Task: estimate the PBEsol result for tetragonal ZrTiSb [P4/nmm, no. 129].
Answer: resistivity ρ at 300 K 25.8 μΩ-cm

Q: What does PBEsol give for LiYCu2P2 [P-3m1]?
A: The magnetic moment is 0.00 μB per atom.

Q: What does HSE06 give for cubic Bi2CdS4 [Fd-3m, no. 227]?
A: The computed band gap is 1.51 eV.

Q: What does anisotropic Eliashberg theory in r²SCAN give for orthorhombic CaGa [Cmcm, no. 63]?
A: The Tc within anisotropic Migdal-Eliashberg theory at the r2SCAN level is 1.4 K.